Simulation summary

1. RhAu4 intermetallic (I4/m, tetragonal): r²SCAN+rVV10 net magnetic moment μ 0.00 μB/atom
2. cubic Laves phase Ni2Pu (Fd-3m, cubic): r2SCAN net magnetic moment μ 0.00 μB/atom
3. PbFCl-type calcium bromide fluoride (P4/nmm, tetragonal): r2SCAN net magnetic moment μ 0.00 μB/atom
4. Al4P3Sb (Amm2, orthorhombic): r²SCAN+rVV10 net magnetic moment μ 0.00 μB/atom
5. Li2CuSb (F-43m): r²SCAN+rVV10 net magnetic moment μ 0.00 μB/atom
6. MnPd3Cu4 intermetallic (Immm, orthorhombic): r2SCAN net magnetic moment μ 0.00 μB/atom
7. As3Ge2Sn (P-3m1, trigonal): optB86b-vdW net magnetic moment μ 0.00 μB/atom
8. calcium cadmium tin oxide (Ca7CdSn16O40) (Fmm2, orthorhombic): HSE06 net magnetic moment μ 0.00 μB/atom